PbFCl-type EuOCl (P4/nmm) was studied in DFT-r2SCAN, where its net magnetization equals 1.31 T and its degree of spin polarisation at the Fermi energy equals 100 %.
Ba$_2$AlGe$_3$ (Pmm2, orthorhombic) was studied in DFT-r2SCAN, where its ρλ product along the least favorable axis equals 56.2 ×10⁻¹⁶ Ω m².